| formula | symmetry | system | expt. | functional | remark | result |
|---|---|---|---|---|---|---|
| perovskite potassium zinc fluoride | No. 221 | -1.5% strain applied along the [001] axis | - | r2SCAN | - | E_strained − E_unstrained 1.321 meV atom⁻¹; axial stress under uniaxial loading (tensile positive) -2.003 GPa |
| Ge₃Si₃N₈ | No. 146 | +1.5% strain applied along the [0001] axis | - | PBE | - | ⟨ε_⊥⟩ -0.284 % |
| LaFe₂Ge₂ | No. 139 | lattice fixed to that of LaFe₂Si₂ | - | PBE | - | D(E) averaged from about 0.2 eV below to about 0.2 eV above E_F 0.831 states/eV per atom; intraband plasma frequency ω_p (isotropic average) 3.326 eV; basal-plane Drude plasma energy ħω_p 2.549 eV; c-axis Drude plasma frequency 4.493 eV; direction-averaged ρλ 14.35 10⁻¹⁶ Ω m²; resistivity–mean free path product in the basal plane 21.58 10⁻¹⁶ Ω m² |
| GeSiN2O | P21 | +1.5% biaxial strain in the (100) plane | - | HSEsol | doubtful: it includes the strain energy of another functional's geometry | E_strained − E_unstrained 10.87 meV atom⁻¹ |
| Cs₂LiMoF₆ | No. 225 | - | - | CHGNet 0.3.0+D3(BJ) (machine-learned potential) | - | cell volume per atom 16.7 Å^3/atom |
| AgScSe₂ | No. 141 | - | AgScSe2 (orthorhombic, AgErSe2 type, P212121): density = 5.33 g/cm³ (X-ray density) | PBE | - | ρ 5.684 g/cm3; mean nearest-neighbour (NN) spacing 2.717 Å; lattice constant a 5.482 Å; lattice parameter c 12.09 Å; minimum Ag–neighbor distance d_min 2.759 Å |
| Hf₆TaC₇ | No. 166 | - | - | SevenNet-0 (machine-learned potential) | - | elastic tensor component C44 180.0 GPa; Voigt-Reuss-Hill Poisson ratio ν_VRH 0.265; polycrystalline longitudinal sound velocity 5.960 km s⁻¹; transverse elastic wave velocity in the polycrystal 3.372 km s⁻¹; elastic Debye temperature θ_D 482.9 K |
| Ga₃PBiSb | No. 44 | - | - | PET-OMat-S (machine-learned potential) | - | heat of formation -0.10 eV per atom |
| YScIn₂N₄ | No. 10 | - | - | LDA | - | Hill shear modulus 103.6 GPa; aggregate Young's modulus Y (VRH) 264.2 GPa |
| LiAsF₆ (lithium hexafluoroarsenate) | No. 148 | - | - | PBEsol | - | lowest zone-center optical phonon frequency (negative if imaginary) 90.30 cm-1; ε_∞ (isotropic average) 2.059; directionally averaged long-wavelength refractive index 1.435; n_e − n_o 0.002 |
| YbTiWO6 | P4mm | on the lattice of YbSnWO6 | - | r2SCAN | - | D(E) averaged from about 0.2 eV below to about 0.2 eV above E_F 0.745 states/eV per atom |
| KNaInHg | No. 129 | lattice fixed to that of SrNaInHg | - | PBE | - | mean nearest-neighbour (NN) spacing 3.372 Å; average nearest-neighbor distance at the 14-coordinate K site 3.627 Å |
| PdPt₃ | No. 123 | - | - | PBE | doubtful: it includes the strain energy of another functional's geometry | heat of formation 0.01 eV per atom |
| BAlSb₂ | No. 160 | - | - | r2SCAN | - | D(E) averaged from about 0.2 eV below to about 0.2 eV above E_F 0.018 states/eV per atom |
| NaLiSc2S4 | P4/mmm | - | - | PET-OMAD-S (machine-learned potential) | - | elastic tensor component C44 35.92 GPa |
| BiPO₂Se₂ | No. 65 | - | - | optB88-vdW | doubtful: it includes the strain energy of another functional's geometry | heat of formation -0.49 eV per atom |
| NiCuGe₂ | No. 58 | - | - | RPBE | - | cell volume per atom 15.4 Å^3/atom |
| Ga5As4Sb | Cm | - | - | PBEsol | - | lattice constant a 13.53 Å; b 4.091 Å; lattice parameter c 9.997 Å; ρ 5.313 g/cm3; mean nearest-neighbour (NN) spacing 2.478 Å; β (conventional cell) 119.6 deg |
| BaLaRu₂O₆ | No. 225 | - | - | PBE | - | lattice constant a 8.022 Å; ρ 7.390 g/cm3; mean nearest-neighbour (NN) spacing 2.172 Å |
| ScInAlN₃ | No. 8 | - | - | PBE | - | effective mass of electrons 0.48 m_e |
| ZrN (zirconium nitride) | No. 225 | lattice fixed to that of TiN | - | SevenNet-l3i5 (machine-learned potential) | without LO-TO splitting | highest-frequency Γ mode without LO–TO splitting 696 cm-1 |
| alpha-sodium molybdate | - | -0.5% strain applied along the [001] axis | unstrained Na2MoO4 (Fd-3m): optical gap = 4.57 eV (absorption edge from [F(R)hv]^2 plot, UV-Vis diffuse reflectance) | HSE06@PBE | - | calculated direct gap E_g,dir 6.361 eV |
| In₄Al₂PSb₅ | No. 156 | - | - | PBEsol | - | heat of formation -0.06 eV per atom |
| nickel indium sulfide thiospinel | - | -2.25% strain applied along the [111] axis | - | SevenNet-0 (machine-learned potential) | - | cell volume per atom 21.0 Å^3/atom |